formula  symmetry  system  theory  remark  result
Rb2MnCl4  No. 139  Br_{Cl} defect (next to 1 Mn), 1 out of 16  r2SCAN  -  total spin magnetic moment of the cell 0.000 Bohr magnetons; largest on-site spin moment 4.516 Bohr magnetons
H2ZnSO5  No. 15  V_{H}[0] defect, cell size N_atoms = 36  PBEsol  -  total spin magnetic moment of the cell 0.993 Bohr magnetons; largest on-site spin moment 0.182 Bohr magnetons
CmO2  Fm-3m  Ta substituting for Cm, 1 in 8  SCAN+rVV10  -  total spin magnetic moment of the cell 43 Bohr magnetons; largest on-site spin moment 6.391 Bohr magnetons
BaNi2As2O8  No. 148  Ir_{As} defect, 1 out of 8  PBEsol  -  total spin magnetic moment of the cell 16 Bohr magnetons; largest on-site spin moment 1.568 Bohr magnetons
Ag2SbBS4  No. 31  B_{S}[0] defect (site 1 of 3), cell size N_atoms = 32  PBEsol  -  total spin magnetic moment of the cell 0.924 Bohr magnetons; largest on-site spin moment 0.103 Bohr magnetons
Cs2MgI4  No. 139  V_{Mg}[0] defect, cell size N_atoms = 35  DD-RSH-CAM  doubtful  total spin magnetic moment of the cell 2 Bohr magnetons
CdZnO2  No. 122  Cu_{Zn} defect, 1 out of 8  r2SCAN+D4  doubtful: the run may have ended in a false, metastable or unconverged electronic or spin state  total spin magnetic moment of the cell 1.074 Bohr magnetons; largest on-site spin moment 0.658 Bohr magnetons
FeCo3PtNi3  No. 166  V_{Fe}[0] defect, cell size N_atoms = 32  PBEsol  doubtful  total spin magnetic moment of the cell 36.96 Bohr magnetons